When Th3Pd2Ga5Al4 (Immm) is calculated with r2SCAN, the formation energy per atom is -0.66 eV per atom.
We ran r2SCAN on Al(N₃)₃ (#155) and found that its formation energy per atom is 0.26 eV per atom.
When Ba2FeOsO6 (P-3m1) is calculated with r2SCAN, the formation energy per atom is -2.23 eV per atom.
We ran r2SCAN on rock-salt LaO and found that its formation energy per atom is -3.06 eV per atom.
We ran r2SCAN+U on Cs₂CrTiCl₆ (#5) and found that its formation energy per atom is -1.95 eV per atom.
We ran r2SCAN on EuPaCo₂H₆ (#123) and found that its formation energy per atom is -0.32 eV per atom.
When RaMnO2 (P21/c) is calculated with r2SCAN+U, the formation energy per atom is -2.34 eV per atom.
When Li₂Zn₃O₄ (#115) is calculated with PBEsol, the formation energy per atom is -1.59 eV per atom.
When Ca₇Zr₃Sb₂O₁₈ (#14) is calculated with r2SCAN, the formation energy per atom is -3.11 eV per atom.
We ran r2SCAN+rVV10 on ordered Hf₂Ta₀.₅Nb₁.₅O₉ (#1) and found that its formation energy per atom is -3.39 eV per atom.
We ran r2SCAN+rVV10 on CsInSn₂Br₆ (#31) and found that its formation energy per atom is -1.06 eV per atom.
We ran r2SCAN+U on Cs₃NiO₂(O₂)₂ (#15) and found that its formation energy per atom is -1.10 eV per atom.
In the lab, MnF4 (phase not stated) shows a formation enthalpy of -1108 kJ/mol (298 K). We ran r2SCAN+U on MnF₄ (#5) and found that its formation energy per atom is -2.42 eV per atom.
We ran r2SCANh on delafossite CuTaN₂ and found that its formation energy per atom is -0.72 eV per atom.
We ran r2SCAN on LaOs₃B₂ (#191) and found that its formation energy per atom is -0.29 eV per atom.
We ran r2SCAN on Cs2HgZrF6 (Fm-3m) and found that its formation energy per atom is -3.21 eV per atom.
As measured, Fe3Al2Si3O12 (Ia-3d) has a formation enthalpy of -5264.7 kJ/mol, or -2.7282 eV/atom (almandine, 298 K). We ran r2SCAN+U on almandine (Fe₃Al₂Si₃O₁₂) and found that its formation energy per atom is -2.71 eV per atom.
We ran r2SCAN on ScSbO₄ (#65) and found that its formation energy per atom is -2.55 eV per atom.
When SrCa2ThS4 (P63/mmc) is calculated with r2SCAN+rVV10, the formation energy per atom is -2.33 eV per atom.
When Y₂PuRu (#123) is calculated with PBE, the formation energy per atom is -0.13 eV per atom.
When rruffite (Ca₂Cu(AsO₄)₂·2H₂O) is calculated with r2SCAN, the formation energy per atom is -1.74 eV per atom.
We ran r2SCAN+U on Cs2RbGaCl6 (P-1) (no spin) and found that its formation energy per atom is -1.92 eV per atom.
When MgBe2H6 (Ibam) is calculated with r2SCAN, the formation energy per atom is -0.13 eV per atom.
When CsNiWBr₆ (#216) is calculated with r2SCAN+rVV10, the formation energy per atom is -0.69 eV per atom.
We ran r2SCAN on RhIrBeAl (#139) and found that its formation energy per atom is -0.87 eV per atom.
When NaLiSr2F6 (P21/c) is calculated with r2SCAN, the formation energy per atom is -3.71 eV per atom.
We ran vdW-DF-cx on 2H-NbSe₂ and found that its formation energy per atom is -0.87 eV per atom.
When KNiCoF6 (P2/m) is calculated with r2SCAN+U, the formation energy per atom is -2.42 eV per atom.
When B₂PS (#164) is calculated with HSE06, the formation energy per atom is -0.41 eV per atom.
When Hf12SeS2 (R-3) is calculated with r2SCAN, the formation energy per atom is -0.55 eV per atom.
We ran r2SCAN+rVV10 on FeTlAs (Pmm2) and found that its formation energy per atom is -0.03 eV per atom.
We ran r2SCAN on Na2YO(PO4) (P4/nmm) and found that its formation energy per atom is -2.80 eV per atom.